Crystal	Symmetry	Case	Theory	Remark	Result
monoclinic BaAlNbO5	C2/c	interstitial O (O_i)	r²SCAN with HSE06 band edges	further charges may be stable	N_unpaired (q = +2) 0.00; N_unpaired (q = +1) 1; N_unpaired (q = 0) 0.00; N_unpaired (q = -2) 0.00
orthorhombic KNaTe	Pnma	Te monovacancy (V_Te)	r²SCAN+rVV10 with HSE06 band edges	further charges may be stable	N_unpaired (q = +2) 0.00; N_unpaired (q = +1) 1; N_unpaired (q = 0) 0.00
tetragonal Cu2InBSe4	I-4	In-on-Cu antisite (In_Cu), 2c site (0, 0.5, 0.25)	r²SCAN with HSE06 band edges	-	N_unpaired (q = +2) 0.00; N_unpaired (q = +1) 1; N_unpaired (q = 0) 0.00
BiSiTe3	R-3	F on Te's site	r²SCAN+rVV10 with HSE06 band edges	further charges may be stable	N_unpaired (q = +1) 0.00; N_unpaired (q = 0) 1
hexagonal Y3CuGeSe7	P6_3	Ge monovacancy (V_Ge)	r²SCAN with HSE06 band edges	further charges may be stable	N_unpaired (q = +2) 0.00; N_unpaired (q = +1) 1; N_unpaired (q = -2) 0.00; N_unpaired (q = -4) 0.00
cubic Au3NbTe4	P-43m	interstitial Nb (Nb_i)	r²SCAN+rVV10 with HSE06 band edges	-	N_unpaired (q = +2) 1; N_unpaired (q = +1) 2; N_unpaired (q = 0) 1; N_unpaired (q = -1) 0.00
Sr2NdTaO6	P21/c	La on Sr's site	r²SCAN with HSE06 band edges	further charges may be stable	N_unpaired (q = +1) 0.00; N_unpaired (q = 0) 1
2H-WS2	P6_3/mmc	substitutional Mg impurity at the W site (Mg_W)	r²SCAN+rVV10 with HSE06 band edges	further charges may be stable	N_unpaired (q = 0) 2
monoclinic MgZn7O8	Cm	substitutional Li impurity at the Mg site (Li_Mg)	r²SCAN with HSE06 band edges	further charges may be stable	N_unpaired (q = 0) 1; N_unpaired (q = -1) 0.00
monoclinic YWN3	P2_1/m	substitutional O impurity at the N site (O_N), 2e Wyckoff site, (x, y, z) = (0.07, 0.25, 0.65)	r²SCAN with HSE06 band edges	further charges may be stable	N_unpaired (q = +1) 0.00; N_unpaired (q = 0) 1
stillwellite-type LaSiBO5	P3_1	substitutional Eu impurity at the La site (Eu_La)	r²SCAN with HSE06 band edges	-	N_unpaired (q = 0) 6; N_unpaired (q = -1) 7
N-Nb2O5	-	O monovacancy (V_O), lattice site 4i, frac. coords [0.3, 0, 0.78]	r²SCAN with HSE06 band edges	further charges may be stable; By its imaginary polar vibration the perfect crystal would distort at 0 K, and these numbers are for the undistorted form	N_unpaired (q = +2) 0.00; N_unpaired (q = +1) 1